{"compound": "Hf3VO8", "space_group": "C2/m", "method": "hybrid DFT (HSE06)", "computed HOMO-LUMO energy gap ΔE_HL [eV]": 2.756, "maximum spin magnetic moment on a single atom [μ_B]": 0.883}
{"compound": "HfFeRhIn", "space_group": "F-43m", "method": "PBEsol+DMFT", "largest long-lived d-shell local moment in the paramagnetic state [μ_B]": 0.378, "maximum short-time (τ = 0) d-shell moment [μ_B]": 1.762}
{"compound": "Mo2BC", "space_group": "Cmcm", "system": "(001) surface, 9.1 Å film", "method": "hybrid DFT (HSE06)", "electron work function [eV]": 4.38}
{"compound": "Zr2IrP", "space_group": "P21/m", "method": "PET-OMat-S (machine-learned potential)", "V/N [A^3/atom]": 18.2}
{"compound": "MgCeNi4", "space_group": "F-43m", "system": "Li substitutional on Mg, sublattice concentration 1/8", "method": "DFT (PBEsol)", "remark": "doubtful", "net spin magnetic moment per cell [μ_B]": 0.912}
{"compound": "CsICl6", "space_group": "R-3m", "method": "DD-RSH-CAM", "threshold energy for strong absorption (10 per micrometer) [eV]": 4.329, "reflectance R at λ = 589 nm [%]": 12.00, "real part of the complex refractive index at 589 nm": 2.060, "extinction coefficient k at 589 nm": 0.000, "real part of the complex refractive index at 193 nm": 2.597, "extinction coefficient k at 193 nm": 1.955}
{"compound": "Ba2MgP2", "space_group": "Ibam", "system": "S substituting for P, 1 in 12", "method": "DFT (r2SCAN)", "energy of substitution [eV]": -0.96}
{"compound": "zinc-blende BP", "space_group": "F-43m", "system": "(110) surface, 4.8 Å film", "method": "DFT (LDA)", "electron work function [eV]": 6.01}
{"compound": "MgTi2C", "space_group": "R-3m", "system": "(11-20) surface, 7.7 Å film", "method": "r2SCAN+D3(BJ)", "remark": "doubtful: it includes the strain energy of another functional's geometry", "surface energy γ [J/m²]": 2.54}
{"compound": "MgAg2Zn", "space_group": "Fm-3m", "system": "(110) surface, 6.8 Å film", "method": "hybrid DFT (HSE06)", "remark": "doubtful: it includes the strain energy of another functional's geometry", "surface energy γ [J/m²]": 0.88}
{"compound": "MgV4AlC2", "space_group": "P-6m2", "system": "(11-20) surface, 4.4 Å film", "method": "DFT (r2SCAN)", "avg. NN distance r_NN [Å]": 2.133, "slab thickness between the outermost nuclei [Å]": 3.211, "shortest nearest-neighbor distance [Å]": 1.888}
{"compound": "Y2AuIn8", "space_group": "P4/mmm", "method": "DFT (r2SCAN)", "average DOS within approximately ±0.4 eV of the Fermi level [states/eV per atom]": 0.389}
{"compound": "(100)-oriented Mg2Rh2Zn surface", "space_group": "P4/mbm", "system": "thickness t = 12.9 Å", "method": "BEEF-vdW", "remark": "doubtful", "average DOS within approximately ±0.2 eV of the Fermi level [states/eV per atom]": 0.349}
{"compound": "(11-20)-oriented Ti2CSb surface", "space_group": "R-3m", "system": "thickness t = 9.6 Å", "method": "r2SCAN+rVV10", "surface energy γ [J/m²]": 1.93}
{"compound": "CaTl2Br4", "space_group": "C2/m", "system": "(100) surface, 18.3 Å film", "method": "DFT (LDA)", "electron affinity χ [eV]": 3.25}
{"compound": "Sr6SiSn2", "space_group": "P31m", "system": "neutral Sn vacancy, 27-atom supercell, referenced to the pure elements", "method": "DFT (LDA)", "remark": "doubtful: it includes the strain energy of another functional's geometry", "energy of formation [eV]": 2.68}